Computed values

PBE predicts that B2 YMg (Pm-3m, no. 221) has a density of states within about 0.2 eV of the Fermi level of 1.257 states/eV per atom, a mean Fermi velocity of 2.956 10⁵ m/s, a Drude plasma energy (mean over directions) of 3.859 eV and a resistivity times mean free path, ρλ (mean over directions) of 11.42 10⁻¹⁶ Ω m². HSE06@PBE gives GaAlSb2 (P-4m2) a calculated band gap of 0.99 eV. PET-OMat-S (machine-learned potential) gives CdBeSSe (P3m1, no. 156) (biaxially strained by -1.2% in the (0001) plane) a volume of 21.1 Å³/atom. PBEsol gives Li2CuSb (F-43m) (-1% uniaxial strain along [111]) a lattice constant a of 6.237 Å, a density of 5.453 g/cm³, a mean distance to the nearest neighbour of 2.678 Å, a shortest distance from Cu to its first shell of neighbours of 2.677 Å, a longest distance from Cu to its first shell of neighbours of 2.709 Å and a mean transverse strain of 0.098 %.